| Formula | Space group | Functional | Remark | Excess enthalpy over a mechanical mixture of P4/mmm ScPt₂Ni and P4/mmm NbPt₂Ni [meV/atom] |
|---|---|---|---|---|
| monoclinic ScNb₂Pt₆Ni₃ | No. 12 | DFT-LDA | doubtful: it includes the strain energy of another functional's geometry | -62.39 |